Calculations on RbNaLiP in #160 with r2SCAN+rVV10 shifted to the HSE06 gap yield a refractive index at 589 nm (across c) of 2.57 and a refractive index at 589 nm (along c) of 3.22. Calculations on Ag2Au8Zn in #12 with r²SCAN yield a unscreened plasma energy of free electrons of 7.63 eV, a least unscreened plasma energy over polarisations of 7.14 eV, a plasmonic quality −ε1/ε2 at 633 nm of 5.0, a sunlight absorbed by an opaque piece of 18 %, a daylight through a 10 nm film of 59 % and a width of hyperbolic range of 0.00 eV. Calculations on Rb2PuTe3 in C2/m with r2SCAN+rVV10 yield a net magnetic moment of 0.00 μB/atom. Calculations on ZrPd4Pt3 in #71 with r²SCAN yield an absorption of a small sphere in water (400 to 700 nm) of 13 μm²/μm³ and an absorption of a small sphere in water (700 to 1350 nm) of 3.3 μm²/μm³. With r²SCAN, we obtain for Ca5Rh2Au in #140 an interband ε2 (3 eV) of 8.6 and an interband ε2 (5 eV) of 4.0. With r2SCAN+rVV10, we obtain for Ba3LaLuS6 in #167 a field gradient Vzz (Ba) of 4.92 ×10²¹ V/m², a field gradient's asymmetry (Ba) of 0.06, a quadrupole coupling size (Ba) of 28.1 MHz, a highest NQR line (Ba) of 14.1 MHz, a field gradient Vzz (La) of -17.8 ×10²¹ V/m² and a field gradient's asymmetry (La) of 0.00. With r²SCAN, we obtain for orthorhombic CaSnO3 a mean Bader charge (Ca) of 1.60 e, a mean Bader charge (Sn) of 2.57 e and a mean Bader charge (O) of -1.39 e. With r2SCAN+rVV10, we obtain for BaSrAuAs in F-43m an elastic constant (C11) of 93.2 GPa, an elastic constant (C12) of 20.8 GPa and an elastic constant (C44) of 19.7 GPa.